DFT results

## Ti4GaAsN2 in P-6m2
r2SCAN results
⟨q_Bader⟩(Ti): 1.51 e
⟨q_Bader⟩(Ga): -1.01 e
⟨q_Bader⟩(As): -1.22 e
⟨q_Bader⟩(N): -1.91 e

## Fr2NbI2Br4 in I4/mmm
r2SCAN+rVV10 results
⟨q_Bader⟩(Fr): 0.85 e
⟨q_Bader⟩(Nb): 1.88 e
⟨q_Bader⟩(I): -0.56 e
⟨q_Bader⟩(Br): -0.62 e

## Nb3Mo3SnSi in R3
r2SCAN results
⟨q_Bader⟩(Nb): 0.68 e
⟨q_Bader⟩(Mo): -0.16 e
⟨q_Bader⟩(Sn): -0.65 e
⟨q_Bader⟩(Si): -0.90 e

## Ca3Au2In9 in Immm
r2SCAN results
⟨q_Bader⟩(Ca): 1.38 e
⟨q_Bader⟩(Au): -1.04 e
⟨q_Bader⟩(In): -0.23 e

## CoIr5 in C2/m
r2SCAN results
⟨q_Bader⟩(Co): 0.54 e
⟨q_Bader⟩(Ir): -0.11 e

## NbMoSi in Pnma
r2SCAN results
⟨q_Bader⟩(Nb): 0.97 e
⟨q_Bader⟩(Mo): 0.01 e
⟨q_Bader⟩(Si): -0.98 e

## Ba2ScAg3Sb4 in P-4m2
r2SCAN+rVV10 results
⟨q_Bader⟩(Ba): 1.30 e
⟨q_Bader⟩(Sc): 1.46 e
⟨q_Bader⟩(Ag): -0.29 e
⟨q_Bader⟩(Sb): -0.80 e

## Fr2KInBr6 in Fm-3m
r2SCAN+rVV10 results
⟨q_Bader⟩(Fr): 0.88 e
⟨q_Bader⟩(K): 0.82 e
⟨q_Bader⟩(In): 1.56 e
⟨q_Bader⟩(Br): -0.69 e